Computed values

## hydroxylated α-Al2O3(1-102) substrate with 4.1 × 10¹⁴ terminal and 4.1 × 10¹⁴ bridging OH groups per cm², surface Al atom (bonded to 5 O, and to O of the adsorbate; 1.6 Å below the adsorbate-free surface's top heavy atom) beside intact adsorbed EtOH, 0.82 nm⁻² coverage
r2SCAN ΔSCF on r2SCAN+rVV10 geometries results
Al 2p3/2 core-level shift with respect to the substrate line: 0.26 eV
ΔBE_initial(Al 2p3/2) vs. substrate peak: 0.09 eV
final-state component of the Al 2p3/2 CLS (referenced to the substrate line): 0.17 eV